Computed values

Experiment gives CuO (C2/c) a linear thermal expansion coefficient of 9.3 10⁻⁶/K (293 to 873 K).
Q: What does r²SCAN+U, quasi-harmonic to first order give for CuO (P42/m)?
A: The r2SCAN+U mean linear CTE at room temperature is 6.8 10⁻⁶/K, the r²SCAN+U average coefficient of linear thermal expansion between 300 and 1000 K is 8.3 10⁻⁶/K, the mode-averaged Gruneisen parameter ⟨γ⟩ at room temperature calculated with r²SCAN+U is 1.09 and the r2SCAN+U thermal pressure coefficient at room temperature is 3.54 MPa/K.